DFT results

[HSE06-D3(BJ)//r2SCAN+rVV10] bare bixbyite-type Y2O3(111), reaction Y* + 3 Hhfac(g) → Y vacancy holding 3 H + Y(hfac)3(g) at a top Y atom (originally bonded to 5 O), A = 1.94 nm² per surface cell (remark: r2SCAN+rVV10 missed its lab check on which materials etch): overall reaction energy per atom removed = -1.96 eV
[G₀W₀@r2SCAN + r2SCAN relaxation energies] β-Si3N4 (P63/m), interstitial Al (remark: a lower state may be missing; an unsure finite-size correction; a charge may not be stable; the host's gap may be too narrow; not converged with the cell's size; not checked against measurements): transition level above valence band (+3/+2) = 1.81 eV